Relaxed structures from a DFT study of these cases:
- an O vacancy with added H near the interface of HfO2/SiO2 on Si(001)
- an O vacancy near the interface of HfO2/SiO2 on Si(001)

They can include metastable forms and reference structures, such as a clean host or a free molecule. Learned potentials proposed many of the starting structures, and made any amorphous part.

A periodic cell (H5Hf33O129Si122, charge -1), relaxed in r2SCAN:
289
Lattice="10.8885 0 0 0 10.8885 0 1.0762 -0.3654 37.9438" pbc="T T T"
O 2.847 2.735 0.109
O 8.31 8.119 0.159
Si 9.456 9.272 0.249
Si 4.028 3.857 0.277
Si 1.588 1.737 0.407
Si 1.997 7.05 0.367
Si 4.091 9.389 0.399
Si 7.196 6.978 0.481
Si 7.505 1.801 0.558
Si 9.173 3.582 0.588
Si 0.234 8.15 1.526
Si 2.818 0.053 1.598
Si 5.666 2.781 1.638
Si 8.477 0.023 1.7
Si 3.021 5.466 1.707
Si 5.623 8.2 1.722
Si 0.093 2.771 1.836
Si 8.3 5.39 1.779
Si 4.26 1.381 2.961
Si 9.774 6.8 2.981
Si 1.517 9.535 2.984
Si 7.022 9.578 3.029
Si 6.916 4.109 3.141
Si 1.549 4.164 3.056
Si 4.333 6.81 3.113
Si 9.773 1.302 3.179
Si 5.617 0.031 4.368
Si 2.915 2.743 4.36
Si 8.335 2.712 4.427
Si 0.202 5.497 4.426
Si 2.901 8.194 4.373
Si 8.391 8.173 4.351
Si 5.633 5.47 4.517
Si 0.241 10.841 4.478
Si 4.272 9.549 5.75
Si 1.591 1.377 5.771
Si 6.964 1.37 5.769
Si 4.234 4.086 5.786
Si 9.717 4.102 5.761
Si 7.046 6.842 5.783
Si 1.554 6.852 5.771
Si 9.714 9.506 5.782
Si 2.935 0.025 7.144
Si 8.34 0.004 7.106
Si 5.615 2.735 7.127
Si 11.086 2.734 7.111
Si 2.893 5.474 7.124
Si 5.653 8.194 7.118
Si 11.075 8.168 7.148
Si 8.374 5.461 7.15
Si 4.291 1.385 8.518
Si 9.696 1.377 8.459
Si 1.539 4.115 8.48
Si 6.976 4.094 8.483
Si 4.286 6.814 8.472
Si 9.722 6.824 8.525
Si 1.55 9.539 8.482
Si 7.003 9.552 8.498
Si 11.035 -0.005 9.808
Si 8.322 2.721 9.837
Si 2.93 2.789 9.837
Si 2.942 8.188 9.825
Si 5.661 0.024 9.865
Si 5.628 5.452 9.856
Si 11.075 5.45 9.863
Si 8.35 8.193 9.875
Si 1.536 1.38 11.078
Si 9.644 4.115 11.184
Si 1.588 6.818 11.175
Si 6.963 6.829 11.216
Si 4.318 9.53 11.199
Si 7 1.369 11.267
Si 4.289 4.111 11.275
Si 9.693 9.57 11.255
Si 2.916 0.062 12.423
Si 11.013 2.672 12.41
Si 11.124 8.18 12.509
Si 8.315 5.493 12.59
Si 2.966 5.553 12.616
Si 5.653 8.183 12.63
Si 8.279 -0.027 12.693
Si 5.663 2.741 12.652
Si 1.515 4.031 13.677
Si 1.611 9.586 13.786
Si 4.26 1.299 13.913
Si 9.769 1.337 13.925
Si 9.658 6.974 13.889
Si 6.878 4.25 14.037
Si 4.33 6.866 14.091
Si 7.031 9.4 14.164
Si 10.981 5.365 14.909
Si 2.574 2.474 15.049
Si 8.559 2.97 15.064
Si 0.44 0.104 15.24
Si 3.292 8.739 15.197
Si 5.111 10.369 15.198
Si 9.059 8.751 15.39
Si 6.087 6.052 15.475
O 1.481 1.38 15.554
O 9.712 4.286 15.669
H 0.834 5.866 16.091
H 9.225 4.877 16.28
O 3.037 3.291 16.389
O 8.168 2.266 16.49
H 5.347 -0.066 16.604
O 2.554 8.642 16.711
O 5.163 5.48 16.78
O 11.341 10.364 16.781
O 8.96 8.083 16.974
Si 1.391 9.342 17.611
Si 2.622 3.342 17.941
Si 7.877 2.732 18.008
O 6.499 3.566 17.976
O 10.064 5.888 17.97
O 1.099 3.95 18.105
Si 5.324 4.676 18.134
Si 9.85 7.506 18.182
O 11.314 8.199 18.262
O 9.26 3.48 18.486
O 2.71 1.852 18.555
O 3.846 4.176 18.634
Si 10.549 4.488 18.665
O 2.096 10.163 18.834
O 7.526 1.484 18.951
O 5.929 5.579 19.35
Si 2.14 0.726 19.544
O 9.079 7.701 19.642
O 0.628 1.237 19.902
O 6.716 10.073 19.987
O 10.746 4.757 20.237
Si 7.58 0.549 20.25
O 9.17 0.251 20.471
Si 6.399 5.173 20.836
O 3.006 0.627 20.907
Si 10.445 1.022 21.061
O 7.853 4.527 21.11
Si 9.242 7.973 21.228
Hf 6.039 8.788 21.292
O 5.312 4.132 21.484
O 7.106 1.226 21.636
O 6.399 6.644 21.551
O 10.389 8.953 21.621
O 3.294 5.759 21.683
Hf 9.742 4.458 21.841
O 10.082 2.412 21.902
O 4.189 8.235 21.918
O 7.888 8.549 22.043
O 9.364 6.573 22.107
O 2.855 3.158 22.207
Si 3.914 4.363 22.221
O 1.586 7.697 22.162
O 11.1 0.281 22.352
Si 3.05 7.186 22.385
O 5.465 10.255 22.575
Hf 3.166 1.046 22.814
Hf 0.73 9.234 23.136
O 11.315 4.815 23.163
Hf 7.61 6.631 23.34
O 2.624 9.957 23.299
Hf 6.611 0.857 23.522
O 4.932 1.957 23.585
O 1.61 1.819 23.767
O 6.497 5.005 23.844
O 3.867 4.599 23.88
Hf 10.462 1.541 23.962
O 8.436 1.988 24.004
O 8.886 4.863 23.967
O 3.376 7.204 24.062
O 5.915 7.612 24.073
Hf 4.482 9.188 24.118
Hf 1.867 3.834 24.193
Hf 10.454 6.038 24.74
O 11.491 7.832 24.671
O 10.653 10.603 24.742
O 8.754 7.456 24.799
O 6.242 10.16 24.897
Hf 7.532 3.607 25.026
Hf 5.068 5.926 25.003
O 3.737 0.351 25.067
O 11.015 3.076 25.274
O 6.609 1.677 25.547
O 1.401 5.486 25.483
Hf 4.568 2.204 25.724
O 2.742 3.012 25.918
O 5.615 4.014 25.955
Hf 2.184 7.323 26.017
O 3.741 8.781 26.028
O 6.722 6.277 26.345
O 3.784 6.028 26.522
O 8.623 9.771 26.529
O 9.809 5.997 26.616
Hf 6.842 -0.236 26.757
Hf 8.319 7.589 26.79
Hf 10.543 10.42 26.794
O 1.473 0.775 26.854
O 8.02 3.761 26.92
O 1.305 9.123 26.873
Hf 3.044 10.48 26.902
O 9.94 1.451 27.042
Hf 0.958 2.714 27.165
O 4.714 0.898 27.357
O 6.505 8.83 27.561
Hf 6.53 4.917 27.907
O 9.996 7.95 28.022
O 1.97 6.911 28.079
O 7.283 1.137 28.198
O 10.409 3.914 28.21
O 2.254 3.797 28.327
Hf 8.896 2.496 28.386
O 4.919 3.679 28.473
Hf 3.401 5.472 28.503
O 8.046 6.174 28.56
Hf 9.976 5.855 28.754
O 5.243 6.395 28.859
O 2.794 9.726 28.869
O 10.638 10.336 28.879
Hf 0.856 8.514 28.981
Hf 5.612 1.881 29.212
O 0.937 1.869 29.349
O 7.315 3.469 29.411
Hf 5.772 8.339 29.389
O 5.424 10.5 29.674
O 3.737 1.514 29.896
O 11.088 6.939 30.114
Hf 2.366 2.975 30.205
O 9.295 1.884 30.28
O 2.914 5.118 30.386
O 7.388 8.211 30.363
Hf 3.616 10.372 30.527
Hf 10.912 0.492 30.589
O 9.548 4.671 30.737
O 4.412 8.48 30.89
O 0.937 9.365 30.888
O 5.858 2.506 31.241
Hf 7.94 3.248 31.401
O 1.953 0.862 31.603
O 1.06 3.69 31.656
Si 7.718 8.403 31.933
Si 10.583 4.508 31.959
O 3.508 3.382 32.071
O 7.074 4.931 32.066
Hf 11.173 7.872 32.141
O 9.179 7.839 32.188
O 9.888 0.09 32.276
O 2.4 7.216 32.256
O 7.471 9.95 32.309
Si 4.837 2.601 32.515
Hf 2.521 5.187 32.464
O 7.814 1.703 32.62
O 11.242 5.818 32.623
O 6.506 7.59 32.748
O 3.212 9.84 32.701
Si 8.415 0.245 32.921
O 4.264 1.115 32.877
O 4.726 5.946 32.938
Si 2.749 0.478 32.995
Hf 4.059 7.956 32.961
O 9.754 3.598 33.056
Si 6.376 5.938 33.086
O 5.443 3.319 33.845
O 11.19 8.729 33.923
O 1.919 0.78 34.308
O 2.44 5.203 34.42
O 8.26 0.067 34.541
O 7.183 5.834 34.497
Si 9.975 3.442 34.723
O 3.413 7.619 34.811
O 11.502 2.886 35.049
O 8.775 2.514 35.238
O 9.25 7.469 35.221
O 3.48 2.54 35.308
O 9.632 4.918 35.268
Si 1.948 1.96 35.437
Si 5.107 2.799 35.375
Si 2.436 6.457 35.442
Si 10.745 8.145 35.356
O 6.19 1.567 35.508
Si 8.479 6.064 35.467
Si 7.803 1.243 35.554
O 11.814 6.984 35.708
O 5.433 3.808 36.609
O 10.798 9.228 36.59
O 1.851 1.272 36.895
O 2.855 5.888 36.901
O 8.152 0.784 37.049
O 7.854 5.998 36.96
H 5.812 9.595 37.127
H 10.727 3.627 37.194
O 4.086 7.888 37.857

A periodic cell (H5Hf33O129Si122, charge -1), relaxed in r2SCAN:
289
Lattice="10.8885 0 0 0 10.8885 0 1.0762 -0.3654 37.9438" pbc="T T T"
O 2.846 2.748 0.098
O 8.309 8.13 0.149
Si 9.456 9.283 0.249
Si 4.029 3.869 0.275
Si 1.59 1.75 0.408
Si 1.997 7.064 0.369
Si 4.09 9.402 0.397
Si 7.196 6.99 0.48
Si 7.505 1.813 0.561
Si 9.172 3.595 0.587
Si 0.233 8.163 1.528
Si 2.818 0.066 1.598
Si 5.665 2.794 1.639
Si 8.477 0.035 1.701
Si 3.023 5.479 1.707
Si 5.623 8.213 1.721
Si 0.095 2.784 1.835
Si 8.301 5.404 1.779
Si 4.259 1.395 2.963
Si 9.774 6.814 2.983
Si 1.518 9.549 2.986
Si 7.022 9.591 3.03
Si 6.917 4.123 3.142
Si 1.55 4.178 3.057
Si 4.335 6.824 3.114
Si 9.775 1.316 3.18
Si 5.618 0.046 4.37
Si 8.338 2.728 4.429
Si 2.915 2.757 4.362
Si 0.203 5.511 4.428
Si 2.902 8.208 4.374
Si 8.391 8.187 4.353
Si 0.242 -0.033 4.481
Si 5.634 5.485 4.519
Si 1.592 1.391 5.775
Si 6.965 1.385 5.771
Si 4.236 4.101 5.789
Si 9.719 4.117 5.766
Si 1.554 6.867 5.773
Si 7.046 6.858 5.787
Si 9.715 9.521 5.785
Si 4.273 9.563 5.753
Si 2.937 0.04 7.149
Si 8.341 0.02 7.108
Si 5.618 2.749 7.13
Si 11.089 2.749 7.118
Si 2.894 5.489 7.126
Si 5.654 8.211 7.123
Si 8.375 5.478 7.154
Si 11.075 8.182 7.151
Si 4.294 1.4 8.523
Si 9.698 1.391 8.465
Si 1.544 4.129 8.487
Si 6.979 4.108 8.487
Si 4.287 6.828 8.473
Si 9.723 6.84 8.531
Si 1.55 9.553 8.485
Si 7.005 9.571 8.503
Si 11.037 0.008 9.816
Si 8.326 2.736 9.844
Si 2.938 2.804 9.847
Si 2.941 8.2 9.826
Si 5.665 0.043 9.874
Si 5.627 5.464 9.857
Si 11.075 5.462 9.868
Si 8.352 8.215 9.88
Si 1.538 1.396 11.083
Si 9.651 4.125 11.195
Si 1.589 6.829 11.177
Si 6.964 6.845 11.209
Si 4.316 9.543 11.199
Si 7.004 1.389 11.28
Si 4.301 4.123 11.288
Si 9.694 9.587 11.271
Si 2.918 0.077 12.425
Si 11.019 2.679 12.428
Si 11.123 8.183 12.516
Si 8.311 5.512 12.583
Si 2.961 5.558 12.616
Si 5.645 8.188 12.624
Si 8.289 0.004 12.709
Si 5.685 2.769 12.68
Si 1.512 4.054 13.691
Si 1.607 9.6 13.786
Si 4.267 1.312 13.913
Si 9.673 6.951 13.888
Si 9.751 1.386 13.96
Si 6.926 4.272 14.065
Si 4.319 6.871 14.088
Si 7.017 9.416 14.144
Si 2.57 2.476 15.04
Si 10.91 5.289 14.959
Si 8.674 3.109 15.147
Si 0.434 0.122 15.235
Si 3.29 8.745 15.185
Si 5.106 10.376 15.199
Si 9.031 8.745 15.334
Si 6.074 6.065 15.466
O 1.494 1.376 15.577
O 9.759 4.286 15.736
H 0.803 5.878 16.086
O 3.041 3.283 16.394
O 8.176 2.3 16.503
H 5.346 -0.068 16.608
O 2.553 8.634 16.711
O 5.161 5.445 16.773
O 11.325 10.35 16.778
H 9.584 5.517 17.041
O 8.907 8.044 16.958
Si 1.383 9.328 17.59
Si 2.651 3.304 17.942
O 9.957 5.818 17.92
Si 7.87 2.706 18.016
O 6.528 3.589 18.052
O 1.114 3.912 18.144
Si 5.327 4.677 18.141
Si 9.801 7.576 18.175
O 11.298 8.15 18.228
O 2.718 1.812 18.553
O 9.276 3.394 18.575
O 3.859 4.143 18.651
Si 10.564 4.367 18.706
O 2.051 10.127 18.849
O 7.49 1.442 18.928
O 5.897 5.612 19.356
Si 2.127 0.698 19.543
O 9.078 7.662 19.644
O 0.623 1.24 19.901
O 6.71 10.045 19.985
Si 7.564 0.529 20.238
O 10.721 4.857 20.213
O 9.16 0.249 20.45
Si 6.388 5.185 20.829
O 2.988 0.601 20.909
Si 10.428 1.025 21.049
O 7.848 4.547 21.1
Si 9.242 7.973 21.235
Hf 6.025 8.781 21.3
O 5.314 4.136 21.484
O 7.098 1.207 21.626
O 6.395 6.651 21.556
O 10.401 8.953 21.582
O 3.285 5.754 21.682
Hf 9.732 4.467 21.841
O 10.076 2.43 21.871
O 4.172 8.233 21.915
O 7.889 8.554 22.039
O 9.367 6.581 22.116
O 2.86 3.15 22.199
Si 3.913 4.36 22.217
O 1.573 7.687 22.168
O 11.06 0.281 22.349
Si 3.038 7.18 22.386
O 5.444 10.257 22.574
Hf 3.167 1.04 22.809
O 11.313 4.81 23.149
Hf 0.718 9.234 23.129
Hf 7.602 6.632 23.342
O 2.605 9.953 23.299
Hf 6.606 0.852 23.516
O 4.931 1.956 23.581
O 1.602 1.813 23.749
O 6.495 5.006 23.844
O 3.864 4.596 23.875
O 8.885 4.857 23.946
Hf 10.456 1.537 23.961
O 8.432 1.987 23.988
O 3.37 7.201 24.061
O 5.907 7.614 24.067
Hf 4.47 9.188 24.12
Hf 1.863 3.828 24.185
Hf 10.45 6.037 24.734
O 11.481 7.832 24.667
O 10.65 10.602 24.739
O 8.748 7.453 24.796
O 6.239 10.158 24.892
Hf 7.526 3.602 25.022
Hf 5.062 5.925 25.002
O 3.735 0.344 25.056
O 11.014 3.074 25.267
O 6.61 1.676 25.539
O 1.398 5.485 25.47
Hf 4.566 2.201 25.719
O 2.739 3.005 25.907
O 5.611 4.01 25.949
Hf 2.178 7.32 26.015
O 3.736 8.778 26.029
O 6.717 6.275 26.34
O 3.777 6.025 26.518
O 8.619 9.769 26.525
O 9.808 5.995 26.608
Hf 6.838 -0.239 26.755
O 1.47 0.773 26.848
Hf 8.316 7.588 26.79
Hf 10.539 10.417 26.795
O 8.018 3.761 26.912
O 1.302 9.121 26.87
Hf 3.039 10.477 26.902
O 9.937 1.45 27.036
Hf 0.956 2.712 27.165
O 4.713 0.893 27.348
O 6.503 8.827 27.557
Hf 6.529 4.916 27.904
O 9.994 7.949 28.016
O 1.967 6.908 28.074
O 7.281 1.138 28.191
O 10.408 3.913 28.203
O 2.255 3.794 28.32
Hf 8.895 2.495 28.383
O 4.919 3.678 28.468
Hf 3.399 5.471 28.502
O 8.045 6.175 28.553
Hf 9.976 5.854 28.753
O 5.243 6.394 28.854
O 2.791 9.728 28.866
O 10.635 10.335 28.875
Hf 0.854 8.513 28.98
Hf 5.611 1.881 29.211
O 0.936 1.868 29.341
O 7.316 3.471 29.405
Hf 5.77 8.339 29.388
O 5.424 10.501 29.668
O 3.735 1.514 29.887
O 11.087 6.937 30.108
Hf 2.364 2.975 30.203
O 9.296 1.884 30.274
O 2.91 5.115 30.381
O 7.388 8.213 30.359
Hf 3.616 10.374 30.525
Hf 10.912 0.491 30.588
O 9.55 4.673 30.729
O 4.41 8.481 30.884
O 0.934 9.364 30.884
O 5.857 2.509 31.235
Hf 7.94 3.251 31.401
O 1.952 0.863 31.597
O 1.059 3.688 31.653
Si 7.719 8.402 31.931
Si 10.582 4.509 31.954
O 3.507 3.382 32.065
O 7.073 4.933 32.06
Hf 11.174 7.872 32.144
O 9.18 7.837 32.181
O 9.887 0.093 32.272
O 2.401 7.215 32.252
O 7.473 9.949 32.307
Si 4.837 2.602 32.511
Hf 2.521 5.187 32.467
O 7.812 1.702 32.611
O 11.243 5.818 32.617
O 6.505 7.59 32.743
O 3.21 9.84 32.694
Si 8.414 0.246 32.921
O 4.265 1.113 32.865
O 4.726 5.947 32.934
Si 2.748 0.479 32.992
O 9.749 3.601 33.048
Hf 4.058 7.956 32.961
Si 6.376 5.938 33.085
O 5.444 3.319 33.839
O 11.187 8.735 33.919
O 1.919 0.783 34.303
O 2.441 5.208 34.419
O 8.259 0.072 34.54
O 7.185 5.836 34.493
Si 9.974 3.446 34.72
O 3.412 7.622 34.806
O 11.502 2.889 35.038
O 8.772 2.519 35.228
O 9.249 7.474 35.212
O 3.48 2.545 35.296
O 9.633 4.924 35.259
Si 1.949 1.964 35.434
Si 5.107 2.804 35.374
Si 2.435 6.462 35.444
Si 10.743 8.152 35.355
O 6.189 1.57 35.503
Si 8.48 6.069 35.467
Si 7.803 1.248 35.556
O 11.812 6.989 35.699
O 5.434 3.817 36.603
O 10.8 9.236 36.586
O 1.853 1.28 36.892
O 2.854 5.899 36.902
O 8.154 0.795 37.048
O 7.855 6.006 36.957
H 5.809 9.607 37.124
H 10.72 3.637 37.19
O 4.085 7.901 37.851

A periodic cell (H5Hf33O129Si122, net moment 1 μB), relaxed in HSE06:
289
Lattice="10.8885 0 0 0 10.8885 0 1.0762 -0.3654 37.9438" pbc="T T T"
O 2.854 2.721 0.161
O 8.316 8.112 0.215
Si 4.031 3.844 0.293
Si 9.461 9.262 0.266
Si 1.594 1.724 0.425
Si 2.003 7.05 0.374
Si 4.099 9.388 0.425
Si 7.198 6.972 0.5
Si 7.506 1.795 0.579
Si 9.172 3.57 0.621
Si 0.24 8.142 1.542
Si 2.823 0.049 1.622
Si 8.481 0.013 1.713
Si 5.669 2.775 1.66
Si 3.024 5.459 1.714
Si 5.628 8.192 1.743
Si 8.301 5.383 1.801
Si 0.098 2.758 1.855
Si 4.266 1.375 2.979
Si 9.781 6.792 2.993
Si 1.522 9.527 2.998
Si 7.029 9.57 3.042
Si 1.555 4.157 3.064
Si 4.336 6.799 3.124
Si 9.777 1.289 3.191
Si 6.919 4.102 3.159
Si 5.624 0.023 4.378
Si 2.921 2.738 4.369
Si 8.342 2.703 4.431
Si 0.208 5.486 4.433
Si 2.906 8.185 4.378
Si 8.399 8.164 4.359
Si 5.636 5.464 4.53
Si 0.248 10.831 4.489
Si 1.598 1.37 5.776
Si 6.973 1.361 5.773
Si 4.24 4.079 5.794
Si 9.725 4.089 5.763
Si 1.56 6.843 5.773
Si 7.052 6.836 5.791
Si 4.278 9.54 5.753
Si 9.723 9.496 5.788
Si 2.942 0.017 7.144
Si 8.352 -0.003 7.104
Si 0.205 2.725 7.116
Si 5.625 2.727 7.126
Si 8.383 5.448 7.148
Si 2.899 5.469 7.123
Si 5.657 8.19 7.121
Si 11.083 8.157 7.15
Si 4.301 1.377 8.51
Si 9.707 1.364 8.462
Si 1.549 4.111 8.476
Si 6.988 4.082 8.48
Si 4.29 6.808 8.47
Si 9.731 6.807 8.521
Si 1.557 9.53 8.479
Si 7.016 9.547 8.491
Si 11.044 -0.021 9.811
Si 8.337 2.713 9.835
Si 2.941 2.781 9.822
Si 5.636 5.441 9.842
Si 2.947 8.182 9.823
Si 5.679 0.024 9.854
Si 11.083 5.439 9.863
Si 8.356 8.178 9.861
Si 1.545 1.38 11.059
Si 9.667 4.094 11.185
Si 1.585 6.819 11.171
Si 6.971 6.816 11.198
Si 4.334 9.535 11.178
Si 9.696 9.538 11.248
Si 7.016 1.362 11.264
Si 4.304 4.101 11.255
Si 2.946 0.081 12.386
Si 11.036 2.653 12.415
Si 11.119 8.165 12.529
Si 5.665 2.728 12.639
Si 2.941 5.511 12.573
Si 8.319 5.479 12.565
Si 5.652 8.167 12.604
Si 8.306 -0.042 12.673
Si 1.505 4.044 13.686
Si 1.643 9.602 13.73
Si 4.265 1.306 13.907
Si 9.76 1.32 13.908
Si 9.734 6.842 13.896
Si 6.998 4.13 14.008
Si 4.221 6.911 14.018
Si 6.973 9.46 14.12
Si 2.607 2.517 15.036
Si 10.915 5.196 15.045
Si 0.529 0.183 15.147
Si 8.711 2.973 15.165
Si 3.26 8.773 15.199
Si 5.082 10.39 15.214
Si 5.844 5.791 15.262
Si 8.772 8.423 15.356
H 6.937 6.793 15.473
O 1.547 1.395 15.564
O 9.815 4.102 15.637
H 0.812 5.807 16.138
O 3.048 3.329 16.375
O 8.179 2.196 16.501
H 5.362 -0.069 16.613
O 11.209 10.29 16.58
O 5.216 5.502 16.746
O 2.482 8.67 16.674
O 8.828 8.013 16.969
Si 1.286 9.383 17.53
Si 2.606 3.392 17.929
O 6.497 3.566 17.881
Si 7.875 2.726 17.998
O 10.06 5.917 18.006
O 1.088 3.994 18.073
Si 5.348 4.675 18.114
Si 9.78 7.498 18.196
O 11.201 8.269 18.188
O 9.242 3.478 18.48
O 2.685 1.913 18.554
O 3.852 4.226 18.58
Si 10.521 4.494 18.647
O 1.97 10.268 18.699
O 7.464 1.52 18.967
O 5.96 5.57 19.314
Si 2.079 0.778 19.515
O 9.021 7.746 19.634
O 0.579 1.291 19.892
O 6.681 10.088 19.979
O 10.726 4.724 20.221
Si 7.544 0.562 20.251
O 9.14 0.279 20.437
Si 6.388 5.193 20.828
O 2.947 0.614 20.861
Si 10.403 1.047 21.055
O 7.828 4.539 21.108
Si 9.205 7.993 21.23
Hf 6.008 8.81 21.302
O 5.28 4.17 21.454
O 6.381 6.668 21.52
O 7.086 1.218 21.644
O 10.365 8.955 21.613
O 3.256 5.778 21.679
Hf 9.722 4.475 21.835
O 10.042 2.424 21.905
O 4.163 8.245 21.885
O 7.86 8.567 22.045
O 9.325 6.584 22.079
O 2.852 3.169 22.183
Si 3.889 4.388 22.209
O 1.568 7.724 22.153
O 11.052 0.291 22.334
Si 3.026 7.208 22.378
O 5.427 10.27 22.582
Hf 3.14 1.056 22.777
Hf 0.707 9.251 23.131
O 11.282 4.821 23.159
Hf 7.583 6.648 23.337
O 2.603 9.978 23.282
Hf 6.586 0.863 23.531
O 4.895 1.949 23.578
O 1.589 1.835 23.727
O 6.474 5.024 23.837
O 3.842 4.619 23.862
Hf 10.442 1.557 23.954
O 8.412 1.999 24.011
O 8.859 4.881 23.957
O 3.355 7.23 24.05
O 5.886 7.623 24.058
Hf 4.451 9.211 24.133
Hf 1.846 3.845 24.187
Hf 10.429 6.049 24.738
O 11.469 7.844 24.663
O 10.645 10.626 24.737
O 8.733 7.456 24.793
O 6.225 10.171 24.9
Hf 7.504 3.623 25.025
Hf 5.047 5.934 25.001
O 3.717 0.345 25.075
O 11.008 3.076 25.266
O 6.578 1.692 25.533
O 1.379 5.499 25.465
Hf 4.54 2.202 25.713
O 2.717 3.02 25.901
O 5.588 4.022 25.942
Hf 2.16 7.331 26.017
O 3.712 8.789 26.032
O 6.702 6.282 26.339
O 3.757 6.041 26.516
O 8.614 9.78 26.527
O 9.791 6.01 26.614
Hf 6.832 -0.231 26.761
Hf 8.305 7.593 26.792
Hf 10.533 10.442 26.794
O 1.461 0.785 26.863
O 7.988 3.767 26.921
O 1.285 9.133 26.878
Hf 3.024 10.484 26.918
O 9.933 1.468 27.051
Hf 0.939 2.722 27.168
O 4.694 0.913 27.354
O 6.509 8.838 27.57
Hf 6.514 4.931 27.907
O 9.978 7.945 28.029
O 1.946 6.914 28.073
O 7.263 1.152 28.19
O 10.389 3.925 28.21
O 2.243 3.797 28.327
Hf 8.875 2.509 28.389
O 4.911 3.695 28.48
Hf 3.381 5.48 28.5
O 8.029 6.185 28.555
Hf 9.961 5.869 28.754
O 5.22 6.411 28.854
O 2.777 9.729 28.88
O 10.626 10.339 28.873
Hf 0.836 8.521 28.981
Hf 5.596 1.892 29.21
O 0.924 1.879 29.366
O 7.3 3.475 29.418
Hf 5.769 8.349 29.398
O 5.405 10.5 29.658
O 3.73 1.521 29.906
O 11.07 6.946 30.117
Hf 2.357 2.983 30.21
O 9.27 1.879 30.275
O 2.896 5.117 30.383
O 7.378 8.228 30.383
Hf 3.609 10.38 30.532
Hf 10.894 0.494 30.588
O 9.546 4.654 30.768
O 4.418 8.498 30.905
O 0.907 9.367 30.888
O 5.857 2.499 31.253
Hf 7.931 3.249 31.407
O 1.944 0.856 31.611
O 1.068 3.695 31.673
Si 7.719 8.416 31.948
Si 10.588 4.503 31.981
O 3.515 3.398 32.067
O 7.075 4.928 32.098
Hf 11.166 7.872 32.145
O 9.178 7.853 32.199
O 9.884 0.103 32.282
O 2.406 7.222 32.264
O 7.472 9.959 32.333
Si 4.83 2.603 32.519
Hf 2.523 5.197 32.465
O 7.823 1.714 32.64
O 11.249 5.821 32.621
O 3.211 9.848 32.706
O 6.516 7.596 32.766
Si 8.418 0.255 32.935
O 4.247 1.125 32.884
Si 2.739 0.48 33.001
O 4.738 5.963 32.956
Hf 4.063 7.964 32.968
O 9.785 3.599 33.096
Si 6.385 5.948 33.106
O 5.428 3.307 33.86
O 11.185 8.715 33.939
O 1.919 0.785 34.319
O 2.445 5.219 34.425
O 7.191 5.846 34.519
O 8.27 0.074 34.557
Si 9.991 3.439 34.754
O 3.423 7.632 34.823
O 11.513 2.884 35.103
O 3.487 2.522 35.346
O 8.799 2.507 35.271
O 9.631 4.908 35.308
O 9.263 7.458 35.257
Si 5.111 2.785 35.387
Si 2.45 6.469 35.445
Si 10.755 8.137 35.372
O 6.205 1.569 35.523
Si 1.956 1.947 35.46
Si 8.484 6.06 35.489
Si 7.817 1.245 35.569
O 11.833 6.993 35.736
O 5.432 3.784 36.634
O 10.799 9.215 36.616
O 1.868 1.25 36.918
O 2.872 5.901 36.908
O 7.857 6.001 36.984
O 8.149 0.792 37.072
H 10.723 3.623 37.232
H 5.821 9.597 37.159
O 4.09 7.894 37.899
